1. a Ga dangling bond (backed by three N) near the interface of Al2O3 on Al0.25Ga0.75N(0001), 0.9 Å into the Al0.25Ga0.75N from interface 1, the Ga face, (0001), of Al0.25Ga0.75N against Al2O3, total charge 0, reaction: Ga-H + NH3 → Ga-NH2 + H2: r2SCAN+rVV10 (remark: one path at one site in one model; an end point may not be fully relaxed; not checked against measurements) forward barrier 0.75 eV, reverse barrier 0.74 eV, reaction energy (final less initial state) 0.01 eV